First-principles data

Crystal; System; Method; Remark; Result
the gas-phase reaction Zr(MeCp)(OiPr)3 → Zr(MeCp)(OH)(OiPr)2 + propene; -; transition-state theory on r²SCAN-D4//PBE0-D3(BJ); not checked against measurements; "log10 of the first-order rate coefficient at the high-pressure limit, in s⁻¹, at 200 °C -13.2; log10 of the first-order rate coefficient at the high-pressure limit, in s⁻¹, at 300 °C -8.5; log10 of the first-order rate coefficient at the high-pressure limit, in s⁻¹, at 400 °C -5.2"
NH2 on clean GaN(10-10); undissociated, 1.01 molecules/nm²; HSE06-D3//r²SCAN+rVV10; not checked against measurements; E_ads (negative for stable adsorption) -2.11 eV